Calculated properties

LAK on r2SCAN geometries gives a Zn atom (bonded to 4 O; 3.73 Å from the defect) at an O vacancy (charge 0; the missing O was bonded to 2 In and 1 Ga; nearest metals In at 1.3 Å, In at 1.8 Å, Ga at 2.9 Å, Zn at 3.3 Å and Zn at 3.5 Å) in a-In–Ga–Zn–O with cation ratio In:Ga:Zn = 1:3:2 (remark: such values missed their lab check; a learned potential made the glass) a ⁶⁷Zn NMR quadrupolar coupling parameter C_Q of 28.7 MHz.
HSE06 on r2SCAN geometries predicts that a Zn atom (bonded to 4 O; 2.56 Å from the defect) at interstitial H (charge +1; as a hydroxyl; nearest metals Zn at 2.3 Å, Zn at 2.6 Å, In at 2.7 Å, Ga at 2.7 Å and Zn at 2.7 Å) in amorphous phase of InGaZnO4 (270 K/ps quench) (remark: such values missed their lab check; a learned potential made the glass; the sign means little, as η is near 1) has a ⁶⁷Zn NMR quadrupolar coupling parameter C_Q of -46.1 MHz.
DFT-r2SCAN gives a Zn atom (bonded to 4 O at 1.88 to 2.03 Å) in amorphous In-Ga-Zn oxide (In:Ga:Zn = 2:3:1) (defect-free, quenched sample 7) (remark: such values missed their lab check; a learned potential made the glass) a ⁶⁷Zn NMR quadrupolar coupling parameter C_Q of -21.2 MHz and an electric-field-gradient (EFG) asymmetry η of 0.41.
DFT-r2SCAN predicts that a Zn atom (bonded to 5 O; to 4 O without the defect; 3.96 Å from the defect) at an O vacancy holding two H (charge +2; as one H on metal and a hydroxyl; the missing O was bonded to 1 In and 3 Zn; nearest metals In at 1.9 Å, Zn at 2.2 Å, Zn at 2.2 Å, Zn at 2.3 Å and In at 3.3 Å) in amorphous In-Zn mixed oxide with a molar In-to-Zn ratio of 1:3 (remark: such values missed their lab check; a learned potential made the glass) has a ⁶⁷Zn NMR quadrupolar coupling parameter C_Q of -20.2 MHz and an electric-field-gradient (EFG) asymmetry η of 0.76.
DFT-r2SCAN gives a Zn atom (bonded to 4 O; 3.44 Å from the defect) at interstitial H (charge -1; as H on metal; nearest metals Zn at 1.7 Å, Ga at 1.7 Å, Ga at 2.8 Å, Ga at 3.0 Å and Ga at 3.4 Å) in amorphous Ga-Zn mixed oxide with a molar Ga-to-Zn ratio of 2:1 (remark: such values missed their lab check; a learned potential made the glass; usually not the lowest form at this charge; the sign means little, as η is near 1) a ⁶⁷Zn NMR quadrupolar coupling parameter C_Q of 17.5 MHz and an electric-field-gradient (EFG) asymmetry η of 1.
DFT-r2SCAN gives a Zn atom (bonded to 4 O at 1.89 to 2.04 Å) in amorphous Ga-Zn mixed oxide with a molar Ga-to-Zn ratio of 1:1 (defect-free, quenched sample 4) (remark: such values missed their lab check; a learned potential made the glass) a ⁶⁷Zn NMR quadrupolar coupling parameter C_Q of 13.5 MHz and an electric-field-gradient (EFG) asymmetry η of 0.45.
LAK on r2SCAN geometries gives a Zn atom (bonded to 4 O; 3.50 Å from the defect) at interstitial H (charge -1; as H on metal; nearest metals Ga at 1.7 Å, In at 2.1 Å, Zn at 3.5 Å, Ga at 3.6 Å and Ga at 3.8 Å) in a-In–Ga–Zn–O with cation ratio In:Ga:Zn = 1:2:1 (remark: such values missed their lab check; a learned potential made the glass; usually not the lowest form at this charge; includes a lasting rearrangement of the glass) a ⁶⁷Zn NMR quadrupolar coupling parameter C_Q of 23.6 MHz.
LAK on r2SCAN geometries gives a Zn atom (bonded to 4 O; 2.30 Å from the defect) at an O vacancy (charge 0; the missing O was bonded to 1 Ga and 3 Zn; nearest metals Ga at 1.4 Å, Zn at 1.7 Å, Zn at 2.0 Å, Zn at 2.3 Å and Zn at 3.4 Å) in amorphous Ga-Zn mixed oxide with a molar Ga-to-Zn ratio of 1:5 (remark: such values missed their lab check; a learned potential made the glass; the sign means little, as η is near 1) a ⁶⁷Zn NMR quadrupolar coupling parameter C_Q of 21.8 MHz.